Computed values

- Sr₃Fe₂SnO₉ [P-3m1, no. 164]: HSE06 net magnetic moment 0.53 μB per atom
- TaCo₃(100) surface [I4/mmm, no. 139], 3.6 Å thick: HISS net magnetic moment 1.03 μB per atom
- Rh3NiGa2 [P4/mmm]: HSE06 net magnetic moment 0.33 μB per atom
- Fe₂PtNi(11-20) surface [R-3m, no. 166], 5.2 Å thick: HSE06 net magnetic moment 1.93 μB per atom
- CrPt5 [P4/mmm], (110) surface, 5.7 Å film: r2SCAN (remark: doubtful: the cells may differ in a second way, such as a distortion that only some of them made, so their differences needn't come from the stated change) net magnetic moment 0.52 μB per atom
- La₂FeAlO₆(100) surface [I4/m, no. 87], 10.8 Å thick: WC (remark: not the ground state) net magnetic moment 0.50 μB per atom
- SmCu₂Sn₂ [P4/nmm, no. 129]: HSE03 net magnetic moment 1.20 μB per atom
- NbFeSe₂ [P2₁/c, no. 14], free-standing 2D crystal, 1-layer slab: LDA net magnetic moment 0.47 μB per atom
- Co₂Pd₂Ni₅, (100) surface slab, slab thickness of about 10 Å, indexed in the ordered cell, Co atoms nearest the surface replaced with Mn: WC net magnetic moment 1.09 μB per atom
- manganese distannide [I4/mcm, no. 140]: r2SCAN net magnetic moment 0.86 μB per atom
- Sc₅RhIn₄ [P4/mmm, no. 123]: LDA (remark: doubtful) net magnetic moment 0.00 μB per atom
- UCuGa(10-10) surface [P6₃/mmc, no. 194], 4.0 Å thick: PBEsol net magnetic moment 1.00 μB per atom
- TiCrMnAl [F-43m]: HSE06 (remark: doubtful) net magnetic moment 0.99 μB per atom
- LiVSi₂O₆ [C2/c, no. 15]: r2SCAN+D3(BJ) net magnetic moment 0.20 μB per atom
- MgMnRhPt, (110) surface slab, thickness: approx. 9 Å: HSE06 net magnetic moment 1.23 μB per atom
- MnPtTe₄ [P2/m, no. 10]: HSE06 net magnetic moment 0.54 μB per atom